Computed values

| crystal | case | method | remark | thermodynamic charge-state transition energy (0/-2) measured from the valence band top of amorphous Si3N4 [eV] |
|---|---|---|---|---|
| near-interface As_Si defect on a Si DB site (three N neighbors) in the SiO2/Si3N4 stack | 6.8 Å into the amorphous Si3N4 from interface 1 | TASK | one site in one model; the same calculation in HSE06 missed its lab check | 2.62 |